First-principles data

formula, symmetry, theory, Hill shear modulus [GPa], E_VRH [GPa], single-crystal elastic constant C11 [GPa], single-crystal elastic constant C12 [GPa], single-crystal elastic constant C44 [GPa], Voigt-Reuss-Hill Poisson ratio ν_VRH
InSc₃N₄, Pm3̄m, PET-OMAD-S (machine-learned potential), 136.8, 333.6, 366.4, 113.7, 144.3, 0.219